{"compound": "Pb3SnSeSTe2", "space_group": "No. 6", "system": "ordering with Pm symmetry, 20% of pairs unlike", "method": "vdW-DF3-opt1", "remark": "doubtful: it includes the strain energy of another functional's geometry", "formation energy [eV per atom]": -0.5}
{"compound": "Co3In2", "space_group": "No. 123", "method": "DFT (r2SCAN)", "formation energy [eV per atom]": 0.2}
{"compound": "HfTa3Nb3C7", "space_group": "No. 160", "method": "SevenNet-0 (machine-learned potential)", "formation energy [eV per atom]": -0.7}
{"compound": "Mg2ZnAs2", "space_group": "Ibam", "method": "DFT (r2SCAN)", "formation energy [eV per atom]": -0.5}
{"compound": "CoNiCu6", "space_group": "No. 123", "method": "DFT (r2SCAN)", "formation energy [eV per atom]": 0.1}
{"compound": "In2CdTe2", "space_group": "No. 11", "method": "PET-OMAD-S (machine-learned potential)", "formation energy [eV per atom]": -0.2}
{"compound": "PtCoAl", "space_group": "No. 194", "method": "DFT (LDA)", "remark": "doubtful: it includes the strain energy of another functional's geometry", "formation energy [eV per atom]": -0.5}
{"compound": "La2AlO2", "space_group": "I4/mmm", "method": "DFT (LDA)", "formation energy [eV per atom]": -2.4}